DFT results

orthorhombic Ta2MnS5 in Cmcm was studied in r2SCAN+rVV10, where its Mn 3d projected DOS at the Fermi level (states/eV per Mn atom) equals 0.36, its Ta 5d projected DOS at the Fermi level (states/eV per Ta atom) equals 0.32 and its S 3p projected DOS at the Fermi level (states/eV per S atom) equals 0.067.

Within r2SCAN+rVV10, Th5GeSe4 in Immm is found to have a Th 6d projected DOS at the Fermi level (states/eV per Th atom) of 0.69, a Th 5f projected DOS at the Fermi level (states/eV per Th atom) of 0.44, a Ge 4s projected DOS at the Fermi level (states/eV per Ge atom) of 0.002, a Ge 4p projected DOS at the Fermi level (states/eV per Ge atom) of 0.14 and a Se 4p projected DOS at the Fermi level (states/eV per Se atom) of 0.045.

Ni9Si4B2 in I-42m was studied in r2SCAN meta-GGA, where its Ni 3d projected DOS at the Fermi level (states/eV per Ni atom) equals 0.37, its Si 3p projected DOS at the Fermi level (states/eV per Si atom) equals 0.22 and its B 2p projected DOS at the Fermi level (states/eV per B atom) equals 0.15.

Within r2SCAN+rVV10, monoclinic ZrCr2Tl3Se6 in C2/m is found to have a Tl 6s projected DOS at the Fermi level (states/eV per Tl atom) of 0.025, a Tl 6p projected DOS at the Fermi level (states/eV per Tl atom) of 0.31, a Cr 3d projected DOS at the Fermi level (states/eV per Cr atom) of 0.36, a Zr 4d projected DOS at the Fermi level (states/eV per Zr atom) of 0.15 and a Se 4p projected DOS at the Fermi level (states/eV per Se atom) of 0.047.